DFT results

Within LDA, NaTl-type ZnLi is found to have a N(E) within ~0.2 eV of EF of 0.286 states/eV per atom and a mean Fermi velocity ⟨vF⟩ of 10.60 10⁵ m/s.
Within PBE, SnCdSTe [P4/mmm] (under 4 GPa pressure) is found to have a N(E) within ~0.2 eV of EF of 0.176 states/eV per atom and a mean Fermi velocity ⟨vF⟩ of 7.365 10⁵ m/s.